Computed values

## short-circuited Rh/o-Hf0.5Zr0.5O2/Rh heterostructure (polar Pca2_1 phase, all layers (111)-oriented), 6 cation planes thick, ordered alloy, fcc Rh strained to fit the film, abrupt single-domain model, polarization counted from cubic fluorite, with 1/2 N added for each outermost cation at its top interface, polarized away from the top interface
PBEsol on r2SCAN+rVV10 geometries results
remark: not checked against measurements; includes any change in the interface's reconstruction
ΔE vs. the stoichiometric interface (ref. N2, 0 K, uncorrected): 0.00 eV per N added

## polar Pca2_1 ZrO2(111) slab between the (0001) faces of two ruthenium electrodes shorted together, 6 cation planes thick, hcp Ru strained to fit the film, abrupt single-domain model, polarization counted from cubic fluorite, with 1/2 N added for each outermost cation at its top interface, polarized toward the top interface
PBEsol with a finer k-mesh on r2SCAN+rVV10 geometries results
remark: not checked against measurements; includes any change in the interface's reconstruction
ΔE vs. the stoichiometric interface (ref. N2, 0 K, uncorrected): -1.14 eV per N added